SevenNet-0 (machine-learned potential) gives a neutral Si vacancy (site 2 of 5) in Si5Ge3 (P1) (32-atom cell, Ge-rich) a ΔEf of 1.29 eV.
r²SCAN predicts that a neutral tin monovacancy in cubic niobium stannide (supercell of 32 atoms, under tin-rich conditions) (remark: doubtful: it includes the strain energy of another functional's geometry) has a ΔEf of 4.63 eV.
vdW-DF2 predicts that a neutral nitrogen interstitial in trigonal Cu2Ir (P-3m1, trigonal) (Cu-rich limit, 27-atom supercell under -1.5% (0001) biaxial strain ({111} of the parent cubic lattice)) (remark: doubtful: it includes the strain energy of another functional's geometry) has a ΔEf of 3.02 eV.
PBE+D3 gives a neutral gallium monovacancy (site 1 of 2) in rhombohedral AlGa2InSe6 (R3, rhombohedral) (30 atoms per supercell, pure elements as reference) (remark: doubtful: it includes the strain energy of another functional's geometry) a ΔEf of 3.00 eV.
GGA-PBEsol predicts that a neutral potassium monovacancy (site 1 of 3) in monoclinic K6Si2O7 (P2_1/c, monoclinic) (30 atoms per supercell, pure elements as reference) (remark: doubtful: it includes the strain energy of another functional's geometry) has a ΔEf of 3.75 eV.
rev-vdW-DF2 predicts that a neutral Mo vacancy in WMoSe2Te2 (P3m1) (24-atom cell, from the pure elements) has a ΔEf of 3.69 eV.
In experiments on Cu (Fm-3m), the vacancy formation energy is 1.28 eV (monovacancy). GGA-PBEsol predicts that a neutral lattice vacancy in cubic Cu (copper) (Fm-3m, cubic) (27 atoms per supercell, pure elements as reference) (remark: doubtful: it includes the strain energy of another functional's geometry) has a ΔEf of 1.36 eV.
GGA-PBE gives a neutral hydrogen interstitial in rhombohedral Ti4HfN5 (R-3m, rhombohedral) (40 atoms per supercell, pure elements as reference) (remark: doubtful: it includes the strain energy of another functional's geometry) a ΔEf of 2.03 eV.
GGA-PBEsol gives a neutral silicon monovacancy (site 1 of 2) in monoclinic GeSi2N4 (P2_1/m, monoclinic) (28 atoms per supercell, pure elements as reference) a ΔEf of 11.85 eV.
rSCAN gives a neutral arsenic monovacancy (site 1 of 4) in orthorhombic Al5GaAs6 (Pmm2, orthorhombic) (24 atoms per supercell, pure elements as reference) (remark: doubtful: it includes the strain energy of another functional's geometry) a ΔEf of 4.49 eV.
GGA-PBEsol predicts that a neutral oxygen monovacancy (next to 4 Zn) in trigonal ZnMgO2 (P3m1, trigonal) (32 atoms per supercell, pure elements as reference) has a ΔEf of 3.94 eV.
SevenNet-l3i5 (machine-learned potential) gives a neutral hydrogen monovacancy in orthorhombic NaOH (caustic soda) (Pbcm, orthorhombic) (24 atoms per supercell, pure elements as reference) a ΔEf of 2.70 eV.